Simulation summary

| crystal | symmetry | system | functional | E$_{vac}$ − E$_{CBM}$ [eV] |
|---|---|---|---|---|
| La4Cu3MoO12 | P21/m | (001) surface, ending in O over La2MoO5, from the bulk band edges | r²SCAN | 4.32 |